Simulation summary

DFT-LDA gives MgRuGa [Cmcm] a DOS within ~0.2 eV of EF of 0.455 states/eV per atom.
r²SCAN predicts that Sr2Ru4Si3Ge [Amm2] (at 7.5 GPa) has a DOS within ~0.2 eV of EF of 0.339 states/eV per atom.
DFT-LDA gives Sc₃As₂S [Immm] (pressure: 15 GPa) a DOS within ~0.2 eV of EF of 0.264 states/eV per atom.
r²SCAN gives SrCdZn₂Si₂ [P3̄m1] a DOS within ~0.2 eV of EF of 0.163 states/eV per atom, a Drude ħω_p (rms average over x, y and z) of 2.439 eV, an unscreened plasma energy in the basal plane of 2.692 eV, a Drude ħω_p (c-axis component) of 1.830 eV, a directionally averaged resistivity–mean free path product of 50.74 10⁻¹⁶ Ω m² and a (ρλ)_ab of 42.10 10⁻¹⁶ Ω m².
MS-B86bl predicts that AgZr₆Sn [P6̄m2] has a DOS within ~0.2 eV of EF of 1.024 states/eV per atom.
r2SCAN+D3(BJ) gives ZnAg6Al [P-6m2] a DOS within ~0.2 eV of EF of 0.308 states/eV per atom.
GGA-PBEsol predicts that Sr2PtAu [P4/mmm] has a DOS within ~0.2 eV of EF of 0.462 states/eV per atom, a mean Fermi velocity ⟨vF⟩ of 6.179 10⁵ m/s, a polycrystalline shear modulus in the Voigt-Reuss-Hill approximation of 23.80 GPa, a VRH-averaged elastic modulus E of 62.07 GPa, a c11 of 84.51 GPa and a c12 of 38.29 GPa.
r2SCAN+SOC predicts that ScLaZnIn [F4̄3m] has a DOS within ~0.2 eV of EF of 0.803 states/eV per atom and a mean Fermi velocity ⟨vF⟩ of 3.157 10⁵ m/s.